beta-Si3N4, Fe_Si center, charge 0, spin 2, about Cs symmetry, nucleus: Si with 4 N at 1.73 Å, 3.05 Å from the atom with the most spin by PBEsol on HSE06 geometries (remark: the ground state is unsure) → ∫(ρ↑ − ρ↓) dV over the atom's Voronoi cell 0.016 electrons
beta-Ga2O3, Cu_Ga center, charge 0, spin 1, on the Ga site with 6 O at a mean 2.00 Å, about Cs symmetry, nucleus: Cu with 6 O at 1.94 to 2.05 Å, part of the defect and with the most spin by PBEsol on HSE06 geometries → ∫(ρ↑ − ρ↓) dV over the atom's Voronoi cell 0.938 electrons
monoclinic HfO2, F_i–H_i complex, charge +1, spin 1/2, about C1 symmetry, nucleus: Hf with 7 O at 2.05 to 2.32 Å and 1 F at 2.22 Å, 2.21 Å from the atom with the most spin by r2SCAN on HSE06 geometries → ∫(ρ↑ − ρ↓) dV over the atom's Voronoi cell -0.003 electrons
alpha-quartz SiO2 (P3221), Ge on Si's site next to Ge on Si's site, charge -1, spin 1/2, about C1 symmetry, nucleus: Si with 4 O at 1.58 to 1.63 Å, 3.2 Å from the atom with the most spin by HSE06 (remark: this charge is never the stable one) → ∫(ρ↑ − ρ↓) dV over the atom's Voronoi cell 0.004 electrons, site-projected net spin of s character (PAW sphere) 0.002 electrons, p-orbital spin population in the atom's PAW sphere 0.002 electrons
hexagonal La2O3, Al_La center, charge +1, spin 1/2, about Cs symmetry, nucleus: La with 7 O at 2.32 to 2.67 Å, 2.67 Å from the atom with the most spin by DD-PBE0 on HSE06 geometries → ∫(ρ↑ − ρ↓) dV over the atom's Voronoi cell 0.013 electrons
4H-SiC (P63mc), Fe_i center, 4H polytype, charge -1, spin 1/2, about C1 symmetry, nucleus: Si with 4 C at 1.87 to 1.95 Å and 1 Fe at 2.25 Å, 2.25 Å from the atom with the most spin by DD-PBE0 on HSE06 geometries → ∫(ρ↑ − ρ↓) dV over the atom's Voronoi cell -0.005 electrons
diamond cubic Si, B_Si–Zn_Si complex, charge 0, spin 1/2, about Cs symmetry, nucleus: Si with 3 Si at 2.32 to 2.36 Å and 1 Zn at 2.42 Å, with the most spin, mean of 2 alike by DD-PBE0 on HSE06 geometries (remark: the ground state is unsure; probably depends on the cell's size) → ∫(ρ↑ − ρ↓) dV over the atom's Voronoi cell 0.130 electrons
wurtzite GaN, Fe_Ga–Va_N complex, charge +3, spin 5/2, about C3v symmetry, nucleus: Ga with 4 N at 1.91 to 2.00 Å and 1 Fe at 2.71 Å, 2.71 Å from the atom with the most spin, mean of 3 alike by PBEsol on HSE06 geometries → ∫(ρ↑ − ρ↓) dV over the atom's Voronoi cell 0.011 electrons
zinc-blende SiGe (F-43m), Va_Ge center, an ordered alloy, charge -3, spin 1/2, about C2v symmetry, nucleus: Ge with 4 Si at 2.41 to 2.46 Å, 4.35 Å from the atom with the most spin, mean of 4 alike by DD-PBE0 on HSE06 geometries (remark: a lower, rearranged state exists; the state is in doubt) → ∫(ρ↑ − ρ↓) dV over the atom's Voronoi cell 0.012 electrons
zinc-blende GaAs (F-43m), Va_Ga–H_i complex, charge -1, spin 1/2, about Cs symmetry, nucleus: Ga with 4 As at 2.46 to 2.49 Å, 2.47 Å from the atom with the most spin, mean of 2 alike by PBEsol on HSE06 geometries (remark: probably depends on the cell's size) → ∫(ρ↑ − ρ↓) dV over the atom's Voronoi cell 0.025 electrons
monoclinic ZrO2, Va_O–Va_O complex, charge +1, spin 1/2, on the O site with 4 Zr at a mean 2.21 Å and the O site with 3 Zr at a mean 2.09 Å, about C1 symmetry, nucleus: Zr with 7 O at 2.05 to 2.28 Å, 6.3 Å from the atom with the most spin by DD-PBE0 on HSE06 geometries → ∫(ρ↑ − ρ↓) dV over the atom's Voronoi cell 0.003 electrons
HfZrO4 (Pc), Fe on Hf's site, polar orthorhombic phase, Hf and Zr in alternate (001) planes, charge +2, spin 2, about C1 symmetry, nucleus: Hf with 7 O at 2.10 to 2.23 Å, 3.7 Å from the atom with the most spin by r2SCAN on HSE06 geometries (remark: a lower, rearranged state exists; the ground state is unsure) → ∫(ρ↑ − ρ↓) dV over the atom's Voronoi cell -0.005 electrons